| formula | space group | functional | DOS within ~0.2 eV of E_F [states/eV per atom] |
|---|---|---|---|
| orthorhombic Sn2BAs | Cmcm | HSE06 | 0.386 |